Calculated properties

Within r2SCAN molecular dynamics, the recoil ejection of HfF4 from the surface of amorphous HfO2 bearing F, in a rearranged configuration (kick along the outward normal to the group HfF4 as a whole with ligands that it shared with its neighbours, which has 2 Hf-O and 3 F-Hf bonds to the surface and whose Hf lies 1.90 Å below the highest atom, 1.19 nm² cell at 0 K, one trajectory after a recoil of 11.81 eV) (remark: may be off, as the trajectory didn't conserve energy well; a learned potential made the glass) is found to have a magnetic moment within the HfF4's atomic spheres (at 20.04 fs) of 0.00 μB, a magnetic moment within the HfF4's atomic spheres (at 38.04 fs) of 0.00 μB, a magnetic moment within the HfF4's atomic spheres (at 65.04 fs) of 0.00 μB, a magnetic moment within the HfF4's atomic spheres (at 100.95 fs) of 0.00 μB, a magnetic moment within the HfF4's atomic spheres (at 150.57 fs) of 0.00 μB and a magnetic moment within the HfF4's atomic spheres (at 220.09 fs) of 0.00 μB.
an extra O atom in amorphous W39Si23N38 (in one cell, at the highest saddle of the easiest endless path, with nearby atoms Si 1.78, Si 1.89, W 2.44 Å away, without zero-point energy) was studied in DFT (r2SCAN) (remark: not checked against measurements; for H in metallic glasses such barriers are mostly above the measured ones; a learned potential made the glass), where its activation energy of permeation (per atom, from triplet O2 gas) equals -0.83 eV and its activation energy of diffusion equals 3.57 eV.
A Zn atom (bonded to 4 O; to 5 O without the defect; 2.31 Å from the defect) at an O vacancy (charge +2; the missing O was bonded to 4 In and 1 Zn; nearest metals Zn at 2.3 Å, In at 2.4 Å, In at 2.4 Å, In at 2.5 Å and In at 2.8 Å) in amorphous In-Zn oxide (In:Zn = 2:1) was studied in DFT (r2SCAN) (remark: not checked against measurements; a learned potential made the glass; includes a lasting rearrangement of the glass; without the cell's charged background, about 0.2 eV higher per unit of positive charge; with the core hole its sign may differ), where its initial-state Zn 1s binding-energy shift (relative to its element's mean in the defect-free film) equals -0.06 eV and its initial-state Zn 1s binding-energy shift (relative to the same atom without the defect) equals -0.03 eV.
Within DFT (r2SCAN), Cl(i) in AlAu in P2_1/m, #11 (having pushed one Au off its site, cell with β = 92°) (remark: may depend on the cell's size) is found to have a distance from the Cl defect atom to the nearest Au site of the perfect lattice of 0.96 Å.
Within HISS + transition-state theory with a kT/h prefactor, DB_In (back bonds to 2 P + 1 O) near the Al2O3/InP interface on the In-terminated (001) face of InP (0.5 Å into the InP from interface 1, the upper cation-terminated (001) face of InP against Al2O3, total charge -1, reaction: In-H + H in a bond of the channel → bare In + H2) (remark: one path at one site in one model; the bonds that change differ from those named; not checked against measurements) is found to have a log10 of the zero-point-corrected forward rate per second (at 125 °C) of -0.6, a log10 of the zero-point-corrected forward rate per second (at 400 °C) of 5.2, a log10 of the zero-point-corrected reverse rate per second (at 125 °C) of -6.9 and a log10 of the zero-point-corrected reverse rate per second (at 400 °C) of 1.4.
Within r2SCAN+rVV10, a Si dangling bond (backed by three N) near the interface of Si3N4 on GaN(1-100) (5.0 Å into the amorphous Si3N4 from interface 2, total charge 0, reaction: Si• + H2 → Si-H + H) (remark: one path at one site in one model; an end point may not be fully relaxed; the bonds that change differ from those named; not checked against measurements) is found to have a reaction energy from separated reactants to separated products of 0.87 eV.
Within DFT (r2SCAN), the polar Pca2₁ phase of HfO2 with 6.25 cat.% Si and 6.25 cat.% Ti (stress-free, one quasi-random Hf28Si2Ti2O64 cell, single domain, axis 1 the long one and 3 along the polarization as counted from fluorite) (remark: not checked against measurements; the polar phase is strongly distorted) is found to have a piezoelectric constant e33 of -2.97 C/m², a piezoelectric constant e31 of -3.56 C/m², a piezoelectric constant e32 of -1.24 C/m², a piezoelectric constant e15 of -0.45 C/m² and a piezoelectric constant e24 of 0.56 C/m².
HCOOH adsorbed on F-terminated Si(100)-(2×1) with one F per dimer atom (coverage 0.85 per nm², intact) was studied in r2SCAN+rVV10 (remark: at best metastable, as a reacted form is lower in r2SCAN+rVV10), where its net Bader charge on the adsorbate equals 0.02 e and its vacuum level shift on adsorption equals -0.40 eV.
Within LAK on r2SCAN geometries, a Zn atom (neighbours O at 1.96, 1.97 and 2.01 Å; H at 1.66 Å; nearest metal Zn at 2.75 Å; 1.66 Å from the defect) at an O vacancy holding one H (charge -1; as H on metal; the missing O was bonded to 2 In and 2 Zn; nearest metals Zn at 1.7 Å, Zn at 2.0 Å, In at 2.3 Å, In at 2.4 Å and Ga at 3.5 Å) in amorphous In-Ga-Zn oxide (In:Ga:Zn = 5:1:3) (remark: such values missed their lab check; a learned potential made the glass; it may ionize in a larger cell; metals trap two of the electrons, and in HSE06 such forms are almost never as stable as charge +1) is found to have a quadrupole coupling C_Q of ⁶⁷Zn of 9.4 MHz and a field-gradient asymmetry η of 0.06.
Within RPBE, diffusion of the pair of substitutional Al and a vacancy on Ta sites along the (10-13) twin boundary in WC-type TaN (remark: not checked against measurements; not relaxed in its magnetic state) is found to have a segregation energy from the same defect in bulk TaN (negative if bound) of -2.46 eV.
Within binary-encounter-Bethe (BEB) theory on Hartree-Fock orbitals with an ωB97M-V threshold, gaseous InCl2(OtBu) (name: (tert-butoxo)dichloroindium) (remark: this method missed its lab check) is found to have a peak total electron-impact ionization cross section of 20.9 Å².
GeH4/α-cristobalite SiO2(101) with 4.9 F nm⁻² (coverage 0.61 per nm², intact) was studied in RPBE-D3//r2SCAN+rVV10 (remark: not checked against measurements), where its adsorption energy (negative if bound) equals -0.20 eV.
Within DD-PBE0 on r2SCAN geometries, interstitial Ge in H-free amorphous SiOC at 9% C (charge 0, mean over cells' lowest sites) (remark: not checked against measurements; the glass is a bond-switching model) is found to have a solution energy (against a free Ge atom) of -2.13 eV.
Within r2SCAN+rVV10, a bilayer of GaSe-type GaInS2 (S-Ga-In-S from the bottom) on GaSe-type GaInS2 (S-In-Ga-S from the bottom) sliding from AbbA BaaB to AbbA CbbC stacking (sites lettered from the bottom, anions in capitals) (remark: not checked against measurements; the shear stress is rough) is found to have a peak interlayer shear stress (out of AbbA BaaB stacking) of 330 MPa.
Within RPBE//rev-vdW-DF2, the cleavage of CF2C(O)CHC(CF)O* into CC(O)CHC(CF2)O* and F* on Al/Cu-terminated η2-CuAl(001) (setting with b shortest and a longest) (remark: not checked against measurements) is found to have a reaction energy (each species adsorbed separately) of -2.77 eV.
Within ωB97M-V//ωB97X-D3(BJ), the gas-phase dissociation YCl2(OSiMe3) → YCl2 + OSiMe3 (remark: not checked against measurements) is found to have a bond dissociation energy at 0 K of 5.84 eV.
An O atom (neighbours Ga at 1.82 Å (which has 4 O), In at 2.11 Å (5 O), In at 2.18 Å (5 O); 3.09 Å from the defect) at an O vacancy (charge 0; the missing O was bonded to 2 In and 1 Ga; nearest metals Zn at 1.5 Å, Ga at 1.8 Å, In at 2.2 Å, In at 2.4 Å and In at 3.7 Å) in amorphous indium gallium zinc oxide with an atomic ratio of In:Ga:Zn = 1:2:1 was studied in DFT (r2SCAN) (remark: not checked against measurements; a learned potential made the glass; with the core hole its sign may differ), where its initial-state O 1s binding-energy shift (relative to its element's mean in the defect-free film) equals 0.11 eV and its initial-state O 1s binding-energy shift (relative to the same atom without the defect) equals 0.40 eV.
C on O's site in alpha-Ga2O3 in R-3c was studied in DFT (r2SCAN), where its distance from the C atom to its nearest neighbour, O (charge +6) equals 1.29 Å and its displacement of the C atom from the lattice site (charge +6) equals 1.34 Å.
The band of the symmetric N-H stretch of NH2 bonded to Si (2 modes per cell) at the reacting site before the step N-H* + Hf(NMe2)4 → N-Hf(NMe2)3* + HNMe2 on a-Si3N4 surface model with NH2 and NH terminations (areal densities of 4.3 and 4.3 nm⁻², respectively) (1.2 nm² cell) was studied in r2SCAN+rVV10 (remark: not checked against measurements; one small patch, and a learned potential made the glass), where its infrared intensity (per cell, field normal to the surface) equals 2.5 km/mol.
Within r2SCAN+rVV10, the etch step (*Si)2GeH2 → the surface without it + GeH2(g) (GeH2 leaving; once the site has reacted with 1 H2) on Si0.5Ge0.5(100)-(2×1), with one H on each dimer atom (at the Ge that starts bonded to H at 1.53, H at 1.54, Si at 2.39 and Si at 2.40 Å, whose 2.40 Å bond breaks, whose 2.39 Å bond breaks, 1.22 nm² cell) (remark: one random arrangement of the alloy) is found to have a zero-point correction to the reaction energy (to the separated products) of -0.18 eV.
An O atom (bonded to 1 Si at 1.59 Å and 1 Ga at 1.79 Å with an angle of 129°; 3.7 Å from the defect's centre; 0.9 Å into the amorphous SiO2 from the interface at the Ga face (0001) of GaN) at an N vacancy with added F (charge 0; 0.2 Å into the GaN from the interface at the Ga face (0001) of GaN) in a stack of GaN/SiO2 heterostructure formed on the polar surfaces of GaN was studied in PBEsol ΔSCF on HSE06 geometries (remark: atoms' shifts narrowly missed their lab check; one small model of the interface), where its core-level O 1s binding-energy shift (relative to the same atom without the defect) equals -0.76 eV, its initial-state part of the O 1s shift (relative to the same atom without the defect) equals -1.14 eV and its final-state (screening) part of the O 1s shift (relative to the same atom without the defect) equals 0.38 eV.
Within hybrid DFT (HSE06), Pt(Zn) in ZnO (net spin 2 μB at charge +2 and 1 μB at charge +1) (remark: the spin is unsure; such energies were too low in their lab check) is found to have a vertical emission energy if radiative (electron capture at charge +2) of 0.77 eV and a vertical photoionization energy (hole release from charge +2) of 1.77 eV.
Within rev-vdW-DF2, an ordered monolayer of the aminosilane C15H36N2Si (O-H* + R-SiMe2(NMe2) → O-SiMe2R* + HNMe2, R = 11-aminoundecyl) on hydroxylated α-Al2O3(0001) (15.3 bridging OH/nm²) (2.04 molecules per nm², 2 per cell) (remark: this kind of calculation missed its lab check; such tilts were far too large) is found to have a mean tilt of the tails from the surface normal of 60 degrees.
In on Cd's site next to interstitial H in zinc-blende CdTe in F-43m (charge 0, C3v symmetry, local vibrational mode: the 3rd highest of 3, mostly of atoms other than the defect's H, 2-fold degenerate) was studied in RPBE at r2SCAN's lattice (remark: may lie within the host's longitudinal optical band), where its harmonic wavenumber (64-site cell, one k-point) equals 167 cm-1.